## initially bare GaAs(110), after adsorbing 4.4 F per nm², 1.35 nm² cell
r2SCAN+rVV10 results
remark: a rebuilt layer, which a real surface needn't reach
pre-modification mean Bader charge of surface Ga that becomes bonded to 2 added F: 0.68 e
mean atoms-in-molecules (AIM) Bader charge after the modification for surface Ga having 2 added F in its coordination shell: 1.18 e
initial mean bond distance to back-bonded As neighbors, intact bonds, for surface Ga that takes up 2 added F: 2.415 Å
post-modification average Ga–As back-bond distance (unbroken bonds) at surface Ga sites with 2 added F: 2.422 Å